DFT results

Crystal & Symmetry & Method & Result \\
\hline
LaPd4In2Sn & R-3m & r²SCAN & unscreened plasma energy of free electrons 5.26 eV; least unscreened plasma energy over polarisations 4.06 eV; lowest plasmon 11.67 eV; plasmonic quality −ε1/ε2 at 633 nm 0.85; sunlight absorbed by an opaque piece 34 %; daylight through a 10 nm film 44 % \\
Ca2Ni3P4 & P-4m2 & r²SCAN & unscreened plasma energy of free electrons 4.01 eV; least unscreened plasma energy over polarisations 3.68 eV; lowest plasmon 17.91 eV; sunlight absorbed by an opaque piece 50 %; daylight through a 10 nm film 41 %; width of hyperbolic range 0.00 eV \\
La$_2$NiIrB$_2$N$_2$ & P$\bar{4}$m2, no. 115 & r²SCAN & unscreened plasma energy of free electrons 4.15 eV; least unscreened plasma energy over polarisations 3.85 eV; lowest plasmon 12.18 eV; sunlight absorbed by an opaque piece 53 %; daylight through a 10 nm film 37 %; width of hyperbolic range 0.00 eV \\
Ca$_4$Ag$_2$N & I4$_1$/amd, no. 141 & r²SCAN & unscreened plasma energy of free electrons 3.17 eV; least unscreened plasma energy over polarisations 2.33 eV; lowest plasmon 1.58 eV; width of clear window above plasmon 0.00 eV; sunlight absorbed by an opaque piece 47 %; daylight through a 10 nm film 36 % \\
ScMgAg$_2$ & Fm$\bar{3}$m, no. 225 & r²SCAN & unscreened plasma energy of free electrons 5.51 eV; lowest plasmon 10.99 eV; plasmonic quality −ε1/ε2 at 633 nm 0.41; sunlight absorbed by an opaque piece 33 %; daylight through a 10 nm film 44 %; mean interband ε2 from 800 to 2500 nm 28 \\
Mg$_6$In$_5$Ga & Cmmm, no. 65 & r²SCAN & unscreened plasma energy of free electrons 9.07 eV; least unscreened plasma energy over polarisations 8.68 eV; lowest plasmon 11.74 eV; plasmonic quality −ε1/ε2 at 633 nm 0.63; sunlight absorbed by an opaque piece 16 %; daylight through a 10 nm film 12 % \\
Mg$_4$VRh$_5$ & P4/mmm, no. 123 & r²SCAN & unscreened plasma energy of free electrons 4.25 eV; least unscreened plasma energy over polarisations 3.02 eV; lowest plasmon 7.85 eV; plasmonic quality −ε1/ε2 at 633 nm 0.20; sunlight absorbed by an opaque piece 37 %; daylight through a 10 nm film 24 % \\
omega-WB$_2$ & - & r²SCAN & unscreened plasma energy of free electrons 5.72 eV; least unscreened plasma energy over polarisations 5.16 eV; plasmonic quality −ε1/ε2 at 633 nm 0.38; sunlight absorbed by an opaque piece 39 %; daylight through a 10 nm film 33 %; width of hyperbolic range 0.00 eV \\
La$_2$Ni$_3$CuAs$_4$ & P$\bar{4}$m2, no. 115 & r²SCAN & unscreened plasma energy of free electrons 3.34 eV; least unscreened plasma energy over polarisations 2.64 eV; lowest plasmon 16.01 eV; sunlight absorbed by an opaque piece 49 %; daylight through a 10 nm film 28 %; width of hyperbolic range 0.00 eV \\
Sc$_2$Ir$_3$In & P$\bar{3}$m1, no. 164 & r²SCAN & unscreened plasma energy of free electrons 1.81 eV; lowest plasmon 13.62 eV; plasmonic quality −ε1/ε2 at 633 nm 0.25; sunlight absorbed by an opaque piece 42 %; daylight through a 10 nm film 32 %; width of hyperbolic range 0.00 eV \\
MgAu$_8$Sn$_2$ & Immm, no. 71 & r²SCAN & unscreened plasma energy of free electrons 5.67 eV; least unscreened plasma energy over polarisations 5.24 eV; plasmonic quality −ε1/ε2 at 633 nm 1.2; sunlight absorbed by an opaque piece 23 %; daylight through a 10 nm film 27 %; width of hyperbolic range 0.00 eV \\
CaPdSb & Pnma, no. 62 & r²SCAN & unscreened plasma energy of free electrons 3.79 eV; least unscreened plasma energy over polarisations 3.05 eV; lowest plasmon 12.99 eV; sunlight absorbed by an opaque piece 55 %; daylight through a 10 nm film 45 %; width of hyperbolic range 0.00 eV \\